DFT results

Q: What does PBEsol give for ordered Si0.5Ge2.5Sb4 (Cc, No. 9)?
A: The ΔEf is 0.22 eV atom⁻¹.